## Li6TiI8 in R-3m
r2SCAN+U+rVV10 results
Bader volume averaged over Li sites: 4.2 Å^3
Bader volume averaged over Ti sites: 13.9 Å^3
Bader volume averaged over I sites: 48.0 Å^3

## tetragonal AuNbTi2C in P4/mmm
DFT-r2SCAN results
Bader volume averaged over Ti sites: 10.1 Å^3
Bader volume averaged over Nb sites: 14.2 Å^3
Bader volume averaged over Au sites: 27.7 Å^3
Bader volume averaged over C sites: 12.4 Å^3